At the HSE06 level, AuIn₃Pt₂Y₃ (space group P-62m) (remark: without LO-TO splitting) shows a highest zone-center phonon of 182 cm-1. According to PBEsol, Co₇Ni₂ (space group P-31m) (remark: without LO-TO splitting) has a highest zone-center phonon of 282 cm-1. According to MACE-MPA-0 (machine-learned potential), MgHg4Se2Te3 (space group R3m) (remark: without LO-TO splitting) has a highest zone-center phonon of 241 cm-1. According to MACE-MPA-0 (machine-learned potential), KLuTe₂ (space group P6₃/mmc) (remark: without LO-TO splitting) has a highest zone-center phonon of 152 cm-1.